Computed values

According to r2SCAN+D3(BJ)-ATM, the (001) face of V2TiSi6 [C222] (12.8 Å slab) has an average DOS within approximately ±0.2 eV of the Fermi level of 0.553 states/eV per atom.

According to HSE06, BaAu4As2 [C2/m] has an average DOS within approximately ±0.2 eV of the Fermi level of 0.197 states/eV per atom.

At the HLE17 level, Zr2HfN [R-3m] shows an average DOS within approximately ±0.2 eV of the Fermi level of 1.085 states/eV per atom and a mean Fermi velocity ⟨vF⟩ of 2.723 10⁵ m/s.

According to PBEsol, the (001) face of ordered LaP0.2Sb0.8 [I4/mmm] (15.9 Å slab) has an average DOS within approximately ±0.2 eV of the Fermi level of 0.134 states/eV per atom.

At the LDA+SOC level, a film with its surfaces parallel to the (0001) planes of ZrSc3 (thickness ≈ 8 Å, Hf substituted for the outermost Sc) shows an average DOS within approximately ±0.2 eV of the Fermi level of 2.006 states/eV per atom.

According to optB88-vdW, the (11-20) face of GaTi2C [R3m] (4.6 Å slab) has an average DOS within approximately ±0.2 eV of the Fermi level of 0.868 states/eV per atom.

At the r2SCAN level, the (110) face of Zn2AuPt3 [P4/mmm] (8.0 Å slab) shows an average DOS within approximately ±0.2 eV of the Fermi level of 0.386 states/eV per atom.

At the PBEsol level, the (110) face of RuBa2LiO6 [Fm-3m] (11.3 Å slab) shows an average DOS within approximately ±0.2 eV of the Fermi level of 0.527 states/eV per atom, a spin polarisation near the Fermi level of 42.10 % and a highest spin magnetic moment among all atomic sites of 0.439 μ_B.

At the PBEsol level, the (001) face of Nb6Ta2Ti [C2/m] (15.1 Å slab) shows an average DOS within approximately ±0.2 eV of the Fermi level of 1.417 states/eV per atom.

At the HSE06 level, Ni2IrSb6 [P-31m] shows an average DOS within approximately ±0.2 eV of the Fermi level of 0.235 states/eV per atom.

At the MS0 level, ZnNiCaSr [R3m] shows an average DOS within approximately ±0.2 eV of the Fermi level of 0.617 states/eV per atom.

According to PBEsol, the (010) face of SnZnSc [Pnma] (4.3 Å slab) has an average DOS within approximately ±0.2 eV of the Fermi level of 1.002 states/eV per atom.

At the r2SCAN level, the (110) face of AgPtLa2Mg4 [Amm2] (3.9 Å slab) shows an average DOS within approximately ±0.2 eV of the Fermi level of 0.836 states/eV per atom.

At the HSE12 level, the (001) face of Al4CrHf [Pmma] (6.6 Å slab) shows an average DOS within approximately ±0.2 eV of the Fermi level of 0.252 states/eV per atom and a highest spin magnetic moment among all atomic sites of 3.729 μ_B.

According to vdW-DF3-opt1, the (100) face of Ag2Pt5Mg [I4/mmm] (3.9 Å slab) has an average DOS within approximately ±0.2 eV of the Fermi level of 1.141 states/eV per atom.

According to LDA, a film with its surfaces parallel to the (010) planes of AgLa2Si (film thickness ~9 Å, plane indexed on the ordered lattice) has an average DOS within approximately ±0.2 eV of the Fermi level of 0.994 states/eV per atom.

According to r2SCAN, the (110) face of CrW4V5 [P4/mmm] (6.4 Å slab) has an average DOS within approximately ±0.2 eV of the Fermi level of 1.073 states/eV per atom.

According to LDA, the (10-11) face of Ag6Pt7 [R-3m] (9.0 Å slab) has an average DOS within approximately ±0.2 eV of the Fermi level of 0.593 states/eV per atom.

At the r2SCAN level, the (110) surface of PdCuAl2 [Fm-3m] (12.7 Å film) shows an average DOS within approximately ±0.2 eV of the Fermi level of 0.279 states/eV per atom.

According to r2SCAN+D3(BJ)-ATM, the (100) face of CdPdCa [Pnma] (10.8 Å slab) has an average DOS within approximately ±0.2 eV of the Fermi level of 0.451 states/eV per atom.

According to PBEsol, WNbTa2C3 [R3m] has an average DOS within approximately ±0.2 eV of the Fermi level of 0.353 states/eV per atom, a shear modulus (VRH average) of 160.0 GPa, a Young's modulus (Voigt–Reuss–Hill average) of 409.4 GPa, an elastic modulus C11 of 535.8 GPa, an elastic modulus C12 of 172.3 GPa and an elastic modulus C13 of 211.2 GPa.

At the PBEsol level, the (010) face of AuPd2Ca3 [Cmmm] (7.4 Å slab) shows an average DOS within approximately ±0.2 eV of the Fermi level of 0.418 states/eV per atom.

At the PBEsol+SOC level, the (100) surface of PuOs2Si2 [I4/mmm] (6.1 Å film) shows an average DOS within approximately ±0.2 eV of the Fermi level of 1.801 states/eV per atom, a highest spin magnetic moment among all atomic sites of 4.731 μ_B and a highest atom-resolved orbital moment mL in absolute value of 2.873 μ_B.

According to r2SCAN, the (11-20) face of PdCo6Fe [P3m1] (6.3 Å slab) has an average DOS within approximately ±0.2 eV of the Fermi level of 0.746 states/eV per atom, a spin polarisation near the Fermi level of -62.95 % and a highest spin magnetic moment among all atomic sites of 3.158 μ_B.